DFT results

- amorphous In-Ga-Zn oxide (In:Ga:Zn = 5:1:6), Zn atom (bonded to 5 O at 1.96 to 2.26 Å), defect-free, quenched sample 5: HSE06 on r2SCAN geometries (remark: such values missed their lab check; a learned potential made the glass) quadrupole coupling C_Q of ⁶⁷Zn -23.2 MHz
- amorphous InZnO_x (In/Zn = 1/1), Zn atom (bonded to 4 O; 3.54 Å from the defect) at an O vacancy holding one H (charge +1; as H on metal; the missing O was bonded to 1 In and 3 Zn; nearest metals Zn at 2.0 Å, In at 2.2 Å, Zn at 2.3 Å, In at 3.0 Å and Zn at 3.1 Å): HSE06 on r2SCAN geometries (remark: such values missed their lab check; a learned potential made the glass; includes a lasting rearrangement of the glass) quadrupole coupling C_Q of ⁶⁷Zn -32.0 MHz
- amorphous Ga-Zn oxide (Ga:Zn = 1:2), Zn atom (bonded to 4 O; 3.45 Å from the defect) at interstitial H (charge +1; as a hydroxyl; nearest metals Zn at 2.3 Å, Zn at 2.5 Å, Ga at 2.6 Å, Zn at 2.8 Å and Zn at 2.9 Å): HSE06 on r2SCAN geometries (remark: such values missed their lab check; a learned potential made the glass) quadrupole coupling C_Q of ⁶⁷Zn 21.5 MHz
- amorphous Ga-Zn oxide (Ga:Zn = 5:1), Zn atom (with a share of the trapped electrons; neighbours O at 2.02, 2.02 and 2.03 Å; nearest metal Ga at 2.43 Å; 2.66 Å from the defect) at interstitial H (charge -1; as a hydroxyl; nearest metals Ga at 2.3 Å, Ga at 2.4 Å, Ga at 2.6 Å, Zn at 2.7 Å and Ga at 3.1 Å): LAK on r2SCAN geometries (remark: such values missed their lab check; a learned potential made the glass; metals trap two of the electrons) quadrupole coupling C_Q of ⁶⁷Zn -21.6 MHz, field-gradient asymmetry η 0.19
- amorphous GaZnO_x (Ga/Zn = 1/1), Zn atom (bonded to 4 O at 1.89 to 2.14 Å), defect-free, quenched sample 3: DFT-r2SCAN (remark: such values missed their lab check; a learned potential made the glass) quadrupole coupling C_Q of ⁶⁷Zn 18.0 MHz, field-gradient asymmetry η 0.56
- In-Ga-Zn oxide (amorphous, 1:3:6 metal atomic ratio), Zn atom (bonded to 4 O; 1.72 Å from the defect) at an O vacancy (charge +2; the missing O was bonded to 1 Ga and 3 Zn; nearest metals Zn at 1.7 Å, Ga at 2.3 Å, Ga at 2.6 Å, Zn at 2.8 Å and Zn at 2.8 Å): DFT-r2SCAN (remark: such values missed their lab check; a learned potential made the glass; includes a lasting rearrangement of the glass) quadrupole coupling C_Q of ⁶⁷Zn 38.3 MHz, field-gradient asymmetry η 0.24
- amorphous Ga-Zn oxide (Ga:Zn = 1:5), Zn atom (neighbours O at 1.88, 1.89 and 1.93 Å; nearest metal Zn at 2.64 Å; 2.19 Å from the defect) at an O vacancy (charge +2; the missing O was bonded to 1 Ga and 2 Zn; nearest metals Zn at 2.2 Å, Zn at 2.3 Å, Ga at 2.7 Å, Ga at 3.1 Å and Zn at 3.3 Å): DFT-r2SCAN (remark: such values missed their lab check; a learned potential made the glass; includes a lasting rearrangement of the glass) quadrupole coupling C_Q of ⁶⁷Zn 52.8 MHz, field-gradient asymmetry η 0.04
- amorphous InZnO_x (In/Zn = 1/5), Zn atom (bonded to 4 O and 1 H; to 4 O without the defect; 1.81 Å from the defect) at interstitial H (charge -1; as H on metal; nearest metals Zn at 1.6 Å, Zn at 1.8 Å, Zn at 2.2 Å, Zn at 3.3 Å and Zn at 3.3 Å): HSE06 on r2SCAN geometries (remark: such values missed their lab check; a learned potential made the glass; usually not the lowest form at this charge; includes a lasting rearrangement of the glass) quadrupole coupling C_Q of ⁶⁷Zn 19.7 MHz